formula & case & functional & remark & result \\
\hline
bare Cu$_2$O(111) surface & surface Cu atom (bonded to O, and to Cl of the adsorbate; 0.7 Å below the adsorbate-free surface's top heavy atom) beside reacted SiMe3Cl (split into C3H9Si (on Cu and O) and Cl (on Cu)), coverage 0.81 per nm² & r²SCAN ΔSCF on r²SCAN+rVV10 geometries & its lab check passed, but had no case like this; another termination may be more stable; the surface is metastable, as it has a lower form; includes a rearrangement of the slab; its calibration, in a metal, may not carry over; other products may be lower; less sure for a transition metal in a compound & E$_B$(Cu 2p3/2) (adsorbate-free surface E$_{vac}$ = 0, calibrated to one experimental line) 937.66 eV \\
adsorbate-free Cu (100) facet & surface Cu atom (bonded to 8 Cu, and to O of the adsorbate; 0.1 Å above the adsorbate-free surface's top heavy atom) beside the adsorbed product of the step CoCp(CO)2 → Co(C5H5)(CO)* + CO*, coverage 0.99 per nm² & RPBE ΔSCF on r²SCAN+rVV10 geometries & its lab check passed, but had no case like this; the product may have lower forms & E$_B$(Cu 2p3/2) (E$_F$ = 0, calibrated to one experimental line) 932.42 eV; Cu 2p3/2 binding energy shift relative to the substrate peak -0.39 eV \\